{"formula": "TaW3V4Ge4", "sg": "I4mm", "xc": "MACE-MPA-0 (machine-learned potential)", "remark": "doubtful: the cell and its end members may not have kept one structure", "energy relative to the composition-weighted average of TaVGe and WVGe in their P4/nmm forms [meV/atom]": 9.155}